## t-PbTiO₃(001) (space group P4mm) between Rh-terminated RhAl(001) electrodes in short circuit, 17 cation planes thick, ending in PbO, CsCl-type RhAl strained to fit the film, abrupt single-domain model
TASK on r2SCAN+rVV10 geometries results
remark: the same calculation in HSE06 missed its lab check; the electrode is strained by up to 7.8%
electron barrier (interface that the polarization points away from): 1.08 eV
electron barrier (interface that the polarization points toward): 0.72 eV
hole barrier (interface that the polarization points away from): 1.47 eV
hole barrier (interface that the polarization points toward): 1.83 eV

## Br₂ on 2×1-reconstructed Si₀.₅Ge₀.₅(100) with both atoms of each dimer capped by one H, coverage 0.82 per nm², reacted: split into Br (on Ge) and Br (on Si), 1 Br-Br bond opened
rev-vdW-DF2//r2SCAN+rVV10 results
remark: not checked against measurements; one random arrangement of the alloy; other products may be lower
reactive adsorption energy from the gas (negative if exothermic): -2.50 eV

## p(2×1)-O/Mo(110) (0.5 ML, threefold hollow), surface Mo atom (bonded to O and 10 Mo, and to O of the adsorbate; 1.1 Å below the adsorbate-free surface's top heavy atom) beside intact adsorbed BuOH, coverage 0.89 per nm²
r2SCAN+rVV10 results
bond length Mo-O: 2.05 Å
shortest bond length Mo-Mo: 2.59 Å
longest bond length Mo-Mo: 3.19 Å
bond length Mo-O (to the adsorbate): 2.36 Å

## gaseous Sc(OMe)2, name: dimethoxoscandium
ωB97M-V//ωB97X-D3(BJ) results
remark: not checked against measurements
vertical ionization energy: 5.78 eV
adiabatic ionization energy: 5.68 eV
vertical electron affinity: 0.60 eV
adiabatic electron affinity: 0.68 eV
anion vertical detachment energy: 0.67 eV

## hydroxylated monoclinic ZrO2(-111), with 4.5 bridging OH per nm², reaction [C4H8O]H* + Hf(NMe2)4 → [C4H8O]Hf(NMe2)3* + HNMe2 (Hf(NMe2)4 = tetrakis(dimethylamido)hafnium) at a full inhibitor layer of butanal (bound by butanal + H* → C4H9O*; 3.0 per nm²), 1.33 nm² cell
ωB97M-V//r2SCAN+rVV10 results
remark: not checked against measurements
reaction energy (from the separated reactants to the adsorbed products): -1.41 eV
reaction energy (from the separated reactants to the separated products): -0.56 eV

## aqueous SiF₃-H + F⁻ reaction (Si–H scission), 3 further explicit waters, etchant at 1 mol/L, associative path
B3LYP-D4/C-PCM results
remark: this method missed its lab check
Gibbs energy rise at 25 °C (between the two points that set ωB97M-V's barrier): 72.3 kJ/mol

## tungsten monocarbide (WC) (space group P-6m2), Cu diffusion via vacancies, on W's site, paired with a vacancy of W
RPBE on r2SCAN geometries results
remark: the same calculation in r2SCAN missed its lab check
activation energy of diffusion at a fixed vacancy concentration: 2.58 eV

## out-of-plane pair of neighboring Cl_S substitutions in unsupported monolayer 2H-MoS₂
r2SCAN+rVV10 results
most stable charge with Fermi level in mid gap: 1 e